Calculated properties

Calculations on tetragonal La2Co2AlSi (P4mm) with r2SCAN meta-GGA yield a volumetric mass density of 6.027 g/cm3, an avg. NN distance r_NN of 2.568 Å, a unit cell dimension a of 4.075 Å, a c lattice constant of 7.477 Å and a mean Al-site bond distance (CN = 4) of 2.398 Å.
With r2SCAN meta-GGA, we obtain for orthorhombic Nb6MoRh (Cmmm) a volumetric mass density of 9.225 g/cm3, an avg. NN distance r_NN of 2.784 Å, a unit cell dimension a of 6.482 Å, a unit cell dimension b of 9.254 Å, a c lattice constant of 4.539 Å and an average distance from the Nb site to its first coordination shell of 2.894 Å.
Calculations on orthorhombic ScAu4In (Cmmm) with r2SCAN meta-GGA yield a volumetric mass density of 14.20 g/cm3, an avg. NN distance r_NN of 2.891 Å, a unit cell dimension a of 5.001 Å, a unit cell dimension b of 8.900 Å, a c lattice constant of 4.982 Å and a mean Sc-site bond distance (CN = 10) of 2.910 Å.
Calculations on monoclinic SrMg4S2O3 (Cm) with r2SCAN meta-GGA yield a volumetric mass density of 3.081 g/cm3, an avg. NN distance r_NN of 2.115 Å, a unit cell dimension a of 13.32 Å, a unit cell dimension b of 3.559 Å, a c lattice constant of 9.042 Å and an interaxial angle β in the conventional cell of 131.7 degrees.
With r2SCAN meta-GGA, we obtain for tetragonal MgGa3 (I4/mmm) a volumetric mass density of 5.429 g/cm3, an avg. NN distance r_NN of 2.888 Å, a unit cell dimension a of 4.084 Å, a c lattice constant of 8.563 Å and a mean Ga-site bond distance (CN = 12) of 2.935 Å.
Calculations on monoclinic Ag2ZnGeSe3S (Cm) with r2SCAN meta-GGA yield a volumetric mass density of 5.407 g/cm3, an avg. NN distance r_NN of 2.382 Å, a unit cell dimension a of 7.787 Å, a unit cell dimension b of 7.899 Å, a c lattice constant of 7.325 Å and an interaxial angle β in the conventional cell of 121.9 degrees.
With r2SCAN meta-GGA, we obtain for triclinic Ca2Mg4SSe5 (P-1) a volumetric mass density of 3.811 g/cm3, an avg. NN distance r_NN of 2.705 Å, a unit cell dimension a of 6.834 Å, a unit cell dimension b of 6.842 Å, a c lattice constant of 6.868 Å and an avg. distance from Mg to its 6 NNs of 2.767 Å.
With HSE06 hybrid DFT, we obtain for CuAgAl2Se2Te2 (P1) a volumetric mass density of 5.070 g/cm3, an avg. NN distance r_NN of 2.503 Å, a unit cell dimension a of 6.007 Å, a unit cell dimension b of 6.014 Å, a c lattice constant of 7.100 Å and an avg. distance from Cu to its 4 NNs of 2.555 Å.
Calculations on triclinic CoHgC4N4Se3S (P1) with r2SCAN meta-GGA yield a volumetric mass density of 3.450 g/cm3, an avg. NN distance r_NN of 1.493 Å, a unit cell dimension a of 4.838 Å, a unit cell dimension b of 8.263 Å, a c lattice constant of 8.289 Å and a mean Co-site bond distance (CN = 4) of 1.919 Å.
With r2SCAN meta-GGA, we obtain for monoclinic Lu2Ga2P2SbAs (P2) a volumetric mass density of 6.670 g/cm3, an avg. NN distance r_NN of 2.496 Å, a unit cell dimension a of 4.304 Å, a unit cell dimension b of 6.536 Å, a c lattice constant of 6.620 Å and an interaxial angle β in the conventional cell of 90.89 degrees.
Calculations on Cu2O (Pn-3m) (+1% biaxial strain in the (110) plane) with r2SCAN meta-GGA yield a volumetric mass density of 6.198 g/cm3, an avg. NN distance r_NN of 1.840 Å, a minimum first-shell coordination distance d_min of O of 1.839 Å, a longest O bond length in the first coordination shell of 1.841 Å and an out-of-plane strain normal to (110) of -1.800 %. Experimentally, unstrained Cu2O (Pn-3m) has a density of 6.1 g/cm³.
Calculations on tetragonal TiMoRu (P4/nmm) with r2SCAN meta-GGA yield a volumetric mass density of 9.085 g/cm3, an avg. NN distance r_NN of 2.606 Å, a unit cell dimension a of 3.094 Å, a c lattice constant of 9.352 Å and a mean Ti-site bond distance (CN = 14) of 2.862 Å.